compound, symmetry, system, functional, remark, result, lab value
Sb2Te3, No. 62, +3% biaxial strain in the (100) plane, PBE+D3(BJ), doubtful, mh* (harmonic average over directions) 0.270 mₑ, "unstrained Sb2Te3 (trigonal, R-3m): hole mass 0.34 m_e (density-of-states)"
ordered AlSe0.875S0.125, No. 8, -, PBE+D3(BJ), -, mh* (harmonic average over directions) 0.440 mₑ, -
Al6N5As, No. 155, -, rVV10, -, mh* (harmonic average over directions) 0.299 mₑ, -
SrAl2TiO6, R32, -, r2SCAN meta-GGA, -, mh* (harmonic average over directions) 1.338 mₑ, -
Sc3AlO6, No. 155, -, DFT (PBEsol), doubtful, mh* (harmonic average over directions) 1.264 mₑ, -
Na2Mg2CS, P4mm, +0.75% biaxial strain in the (001) plane, DFT (PBEsol), -, mh* (harmonic average over directions) 0.884 mₑ; strain energy Es 0.544 meV atom⁻¹; mean biaxial stress (tension positive) 0.666 GPa, -
Bi2ScAlO6, C2/m, -, DFT (PBEsol), doubtful, mh* (harmonic average over directions) 1.558 mₑ, -
rock-salt MgS, Fm-3m, -, PW91, doubtful, mh* (harmonic average over directions) 0.509 mₑ, -
ordered Si0.5Ge0.5, No. 166, "+1.5% biaxial strain in the (0001) plane, other dimensions held", PW91, doubtful: the gap is so narrow that the bands may be inverted, mh* (harmonic average over directions) 0.060 mₑ, -
AgCuBr2, No. 156, +1.5% biaxial strain in the (0001) plane, DFT (PBE), -, mh* (harmonic average over directions) 0.547 mₑ; strain energy Es 1.409 meV atom⁻¹; mean biaxial stress (tension positive) 0.580 GPa, -
SrCa2Zr2Nb2O12, No. 166, -, DFT (PBEsol), -, mh* (harmonic average over directions) 1.351 mₑ, -
Y3In2GaN6, No. 99, -, DFT (PBE), doubtful, mh* (harmonic average over directions) 0.933 mₑ, -
ScGaAlN3, No. 107, -1% biaxial strain in the (001) plane, revPBE, -, mh* (harmonic average over directions) 0.323 mₑ; strain energy Es 2.490 meV atom⁻¹; mean biaxial stress (tension positive) -3.611 GPa, -
Zn3TeO6, No. 146, -1.2% biaxial strain in the (0001) plane, DFT (PBEsol), -, mh* (harmonic average over directions) 1.768 mₑ; strain energy Es 3.545 meV atom⁻¹; mean biaxial stress (tension positive) -4.167 GPa, -
monoclinic LiYO2, -, -1.2% biaxial strain in the (001) plane, DFT (PBE), doubtful, mh* (harmonic average over directions) 1.426 mₑ, -
Ga2InP2As, No. 44, -, PBE+D3(BJ), -, mh* (harmonic average over directions) 0.148 mₑ, -
ordered Sn0.0625Si0.4375Ge0.5, No. 8, +2.4% biaxial strain in the (100) plane, GFN1-xTB (tight binding), -, mh* (harmonic average over directions) 0.231 mₑ; strain energy Es 12.06 meV atom⁻¹; mean biaxial stress (tension positive) 3.257 GPa, -
MnCl2, No. 12, -, DFT-LDA, doubtful, mh* (harmonic average over directions) 1.925 mₑ, -
defect chalcopyrite CdGa2Se4, No. 82, -, GLLB-SC, -, mh* (harmonic average over directions) 0.391 mₑ, -
MoSSe, No. 187, -0.5% uniaxial strain along [11-20], r2SCAN+rVV10, -, mh* (harmonic average over directions) 0.759 mₑ, -
ScBa2NbO6, P4/mmm, "+4.5% biaxial strain in the (001) plane, other dimensions held", DFT (PBEsol), doubtful, mh* (harmonic average over directions) 1.614 mₑ, -
ordered Si1.5Ge1.5N4, No. 6, -2.25% biaxial strain in the (001) plane, r2SCAN meta-GGA, doubtful, mh* (harmonic average over directions) 7.615 mₑ, -
BaCaZrTiO6, No. 216, -, r2SCAN meta-GGA, doubtful, mh* (harmonic average over directions) 1.254 mₑ, -
WSe3, P4/ncc, -0.5% biaxial strain in the (001) plane, GFN1-xTB (tight binding), doubtful: it relaxed to a cell whose proportions differ from the given one's by over 8%, mh* (harmonic average over directions) 0.985 mₑ; strain energy Es 0.445 meV atom⁻¹; mean biaxial stress (tension positive) -0.539 GPa, -
Mg6CdZnO8, No. 12, -, DFT (PBE), -, mh* (harmonic average over directions) 1.071 mₑ, -
SrAgSF, P4/nmm, -, LAK, -, mh* (harmonic average over directions) 0.991 mₑ, -
Sc2GaAlO6, No. 146, -, r2SCAN meta-GGA, doubtful, mh* (harmonic average over directions) 1.142 mₑ, -
In4Te2SeS, No. 156, -, r2SCAN+D3(BJ), -, mh* (harmonic average over directions) 0.181 mₑ, -
Li2CuW2O8, No. 2, +1.5% uniaxial strain along [100], revPBE, doubtful, mh* (harmonic average over directions) 1.620 mₑ, -
K2TaSbO6, No. 225, -, AM05, doubtful, mh* (harmonic average over directions) 1.378 mₑ, -
ordered In0.5Al0.5N, No. 8, +2.4% uniaxial strain along [010], PBE+D3, -, mh* (harmonic average over directions) 0.450 mₑ, -
Ca2TiPbO6, No. 123, -, TPSS, doubtful, mh* (harmonic average over directions) 0.573 mₑ, -